Computed values

orthorhombic-I zirconia (Pbca, no. 61), V_O, 8c site (0.13, 0.71, 0.37), most favorable growth conditions for this defect
functional: r2SCAN with HSE06 band edges
remark: further charges may be stable
energy of defect formation with the Fermi level at the gap centre: -1.22 eV

Ta2C (tantalum hemicarbide) (Pnma, no. 62), (1 0 0) face, Ta-terminated, with C beneath
functional: r2SCAN meta-GGA
tensile surface stress τ averaged over in-plane directions: 2.3 N/m

3C-silicon carbide, Mo_Si
functional: r2SCAN with HSE06 band edges
300 K emission peak width (FWHM) for capture of a CBM electron by the +2 charge state: 0.43 eV

CoAuF6 (P-1, no. 2)
functional: r2SCAN+U+rVV10
absolute local spin moment on Co including SOC: 2.97 μ_B

CuSnIrS4(1 0 3) slab (Imma, no. 74), terminated by 2 S, with Cu, SnIr2 and 2 S beneath, from the bulk band edges
functional: r2SCAN meta-GGA
E_vac − E_VBM: 5.19 eV

Ba3SrZn2W2O12 (R3m, no. 160), K_Ba, position 3a, x/a = 0, y/b = 0, z/c = 0.25
functional: r2SCAN with HSE06 band edges
number of unpaired electrons in the +1 charge state: 0.00
number of unpaired electrons in the 0 charge state: 1
number of unpaired electrons in the -1 charge state: 0.00

ordered Sn0.5Ge0.5S (Pm, no. 6)
functional: r2SCAN+rVV10
layer thickness between outermost atomic planes: 2.11 Å
center-to-center distance between adjacent layers in the bulk: 4.35 Å
closest atomic contact between neighboring layers: 3.19 Å

zinc-blende ZnS, nearest-neighbor H_i–Cl_S pair
functional: HSE06 hybrid DFT
remark: Cl_S–H_i(+2) is lower with its parts further apart
μ_spin(q = +2): 0 μ_B

Nd2Zn5Sn (Cmcm), (001) surface, ending in half a plane of NdZnSn over Zn
functional: r2SCAN meta-GGA
surface energy γ: 1.21 J/m²

C20H24N2O14Rb2(1 -1 1) slab (P-1, no. 2), terminated by H (out of HO2), with a half layer of H, HO, HO, 2 O (out of HO2) and H beneath, from the bulk band edges
functional: r2SCAN+rVV10
E_vac − E_VBM: 5.67 eV

ordered Mg0.125Cd0.875O (P3m1, no. 156), Al_Mg, Δμ at the growth limit of lowest defect ΔH_f
functional: r2SCAN with HSE06 band edges
remark: Its formation energy is below zero at every Fermi level, so either the crystal takes up this defect in bulk, or a competing phase that would limit it isn't listed
energy of defect formation with the Fermi level at the gap centre: -1.63 eV

BiMgVO5 (P21/c), interstitial H
functional: r2SCAN with HSE06 band edges
zero-phonon transition energy for hole capture by the q = 0 defect: 3.21 eV
lattice relaxation energy for hole capture by the 0 charge state: 1.15 eV
average phonon energy for hole capture in charge state 0: 77 meV
S (Huang–Rhys, lower bound) for h⁺ capture at q = 0: 14.9
classical barrier for nonradiative hole capture in charge state 0: 0.92 eV
vertical emission energy for radiative hole capture by the 0 state: 2.06 eV

Sr2MgTeO6(2 0 -1) slab (C2/m, no. 12), terminated by a half layer of Mg, with SrO2 beneath
functional: r2SCAN meta-GGA
surface energy γ: 1.40 J/m²

Y2ZnSe4 spinel, Y_Zn
functional: DD-RSH-CAM
(1+/0) defect level above the top of the valence band: 1.42 eV
(1+/0) defect level below the bottom of the conduction band: 0.01 eV

Ba2YGaTe5 (Cmc2_1, no. 36), H_i
functional: HSE06 hybrid DFT
remark: further charges may be stable
(1+/1−) defect level above the top of the valence band: 1.03 eV
(1+/1−) defect level below the bottom of the conduction band: 0.05 eV

magnesium metasilicate ilmenite(10-11) slab, O-terminated, with Si beneath, from the bulk band edges
functional: r2SCAN meta-GGA
EA: 1.90 eV